Sn2GeSiAs4 [I-42m] | PET-MAD-S 1.6 (machine-learned potential) | volume: 26.1 Å³/atom